Simulation summary

Within RPBE, Pd-covered Ru(0001) held at 250 °C under 100 Pa (remark: counted from water less hydrogen) is found to have an energy of adsorbed O of 1.86 eV.